With ωB97M-V//r²SCAN+rVV10, we obtain for the reaction O-H* + O-Hf(NMe2)3* → (O)2Hf(NMe2)2* + HNMe2 (later ligand exchange; following O-H* + Hf(NMe2)4 → O-Hf(NMe2)3* + HNMe2; the grafted Hf is bonded to one O and two OH of the surface) on hydroxyl-terminated hexagonal La2O3(0001) with a surface OH density of 10.0 nm⁻² (1.20 nm² cell) (remark: not checked against measurements) a ΔE to the non-interacting products (reaction energy) of 0.33 eV, a reaction energy with products still adsorbed of -0.46 eV and an energy of desorption of the gaseous product of 0.79 eV. With HSE06-D3(BJ)//r²SCAN+rVV10, we obtain for the reaction Hf(NMe2)4 → HfC8H24N4(H)* (in which the surface's O-H bond parts, with what it took from the surface in brackets; Hf(NMe2)4 = tetrakis(dimethylamido)hafnium) at a full inhibitor layer of (diethylamino)trimethylsilane (bound by SiMe3(NEt2) + H* → SiC3H9* + C4H11N; 2.5 per nm²), less one molecule per cell, on a-HfO2 with an OH site density of 6.7 sites/nm² (1.19 nm² cell) (remark: not checked against measurements; a product has no bond to the surface, and might desorb; one patch of a glass that a learned potential made) an adsorbed-product state energy with respect to the isolated reactants of -0.95 eV. With rev-vdW-DF2, we obtain for the reaction MoO(OH)* → MoO2* + H* on Si-terminated tetragonal MoSi2(112) (remark: this method puts whole depositions too far uphill) a ΔE_r (each adsorbed species calculated separately) of -0.65 eV. With rev-vdW-DF2, we obtain for MoF6* + SiH3* → MoF5* + SiH3F* on Mo(111) (remark: this method puts whole depositions too far uphill) a ΔE_r (each adsorbed species calculated separately) of -0.87 eV. Calculations on the reaction CHCCHCHCHC* → CCHCHCHC* + CH* on Cu(111) with rev-vdW-DF2 (remark: not checked against measurements) yield a ΔE_r (each adsorbed species calculated separately) of 1.26 eV. Calculations on the reaction Si-OH + NH3 → Si-NH2 + H2O of one molecule with one Si-OH bond in Si36O75H6 model of amorphous SiO2 with a 1:6 OH-to-Si ratio (mean over 3 typical bonds) with r²SCAN+rVV10 (remark: this method missed its lab check on reaction energies; the glass is a bond-switching model) yield an E_products − E_reactants (free molecule and empty glass as reactants, byproduct removed to the gas phase) of 0.48 eV. Calculations on the reaction AsH2* + H* → AsH* + H2(g) (elimination from an adsorbed fragment; the group's H leaves with the other site's H) at the two atoms of one dimer (Ge-AsH2 and Ge-H) on otherwise H-covered Si(001) with a (2×1) reconstruction (2.36 nm² cell) with RPBE//r²SCAN+rVV10 (remark: not checked against measurements) yield a reaction energy to separated products at the most favourable site found of 0.69 eV. With rev-vdW-DF2, we obtain for the reaction C2H5* → C2H4* + H* on Ru(0001) (remark: not checked against measurements) a ΔE_r (each adsorbed species calculated separately) of -0.46 eV. Calculations on the reaction CNH* → CN* + H* on Ir(111) with r²SCAN+rVV10//rev-vdW-DF2 (remark: not checked against measurements) yield a ΔE_r (each adsorbed species calculated separately) of 0.30 eV. With optB88-vdW//rev-vdW-DF2, we obtain for the reaction CNH* → NH* + C* on Si-terminated ZrSi2(021) (axes c < a < b) (remark: not checked against measurements) a ΔE_r (each adsorbed species calculated separately) of -1.52 eV. With HSE06-D3(BJ)//r²SCAN+rVV10, we obtain for the reaction Si(nPr)(OMe)3 → Si(nPr)(OMe)2* + OMe* (Si(nPr)(OMe)3 = trimethoxy(propyl)silane) on amorphous WO3 with an OH density of 4.1 nm⁻², as a model of native W oxide (1.46 nm² cell) (remark: not checked against measurements; one patch of a glass that a learned potential made) an adsorbed-product state energy with respect to the isolated reactants of -1.36 eV. Calculations on the conversion of adsorbed C2H5 and adsorbed oxygen into adsorbed CH3CH and adsorbed OH on Co(0001) with optB88-vdW//rev-vdW-DF2 (remark: not checked against measurements) yield a ΔE_r (each adsorbed species calculated separately) of 0.13 eV. With HSE06-D3(BJ)//r²SCAN+rVV10, we obtain for the etch step (*Si)GeH2Cl → *SiH + GeHCl(g) (GeHCl leaving) on (111) surface of silicon with every outermost atom terminated by a single hydrogen atom (1.15 nm² cell) (remark: r2SCAN+rVV10 missed its lab check on desorption) a net energy change of the reaction ending in isolated products of 1.82 eV. With optB88-vdW//rev-vdW-DF2, we obtain for the reaction NiCp(NO)* → Ni(cyclo[CCHCHCHCH])(NO)* + H* on Al/Ni-terminated NiAl(110) (remark: this method puts whole depositions too far uphill) a ΔE_r (each adsorbed species calculated separately) of 0.72 eV. Calculations on the reaction AlEt3 → C6H14Al* + H* (by C-H scission; AlEt3 = triethylaluminium) on bare W(110) slab (1.13 nm² cell) with RPBE//r²SCAN+rVV10 (remark: not checked against measurements) yield an adsorbed-product state energy with respect to the isolated reactants of -0.87 eV. With HSE06-D3(BJ)//r²SCAN+rVV10, we obtain for the ligand transfer F* + HCl → Cl* + HF, which hands Cl to a top Mg atom (originally bonded to 5 F) on MgF2 surface with (110) orientation (1.58 nm² cell) (remark: not checked against measurements; the ligand ends on another atom) a ΔE (separated reactants → separated products) of 0.22 eV.